Calculated properties

1. substitutional N at one Se site next to a vacant Se site in the same Se plane of freestanding single-layer 2H-WSe2: dielectric-dependent range-separated hybrid r2SCAN (remark: such values missed their lab check) transition level above valence band (+1/0) 0.12 eV, transition level below conduction band (+1/0) 2.46 eV, transition level relative to the vacuum level (+1/0) -5.65 eV, transition level above valence band (0/-1) 1.02 eV, transition level below conduction band (0/-1) 1.56 eV, transition level relative to the vacuum level (0/-1) -4.75 eV
2. interstitial atom of Ti sitting inside the free-standing InSe monolayer: rev-vdW-DF2 (remark: such values missed their lab check) transition level above valence band (+2/+1) -0.13 eV, transition level below conduction band (+2/+1) 1.60 eV, transition level relative to the vacuum level (+2/+1) -6.29 eV